| Compound | Symmetry | System | Functional | Nearest B–Co separation [Å] | Nearest B–Si separation [Å] | B offset from the closest perfect-lattice Si position (a vacancy) [Å] |
|---|---|---|---|---|---|---|
| CoSi | P213 | B bound to the Si vacancy, B coordinated by 7 Co and 6 Si | r²SCAN | 2.18 | 2.66 | 0.08 |